First-principles data

When MgBeSi2P4 [I-4, #82] is calculated with r2SCAN shifted to the HSE06 gap, the computed absorption edge offset above Eg is 0.81 eV, the direct absorption onset at α = 10 μm⁻¹ is 3.24 eV, the 589 nm absorption coefficient due to k-conserving transitions is 0.065 per μm and the η_max of an ideal 0.5 μm thick solar cell (direct transitions only) is 8.1 %.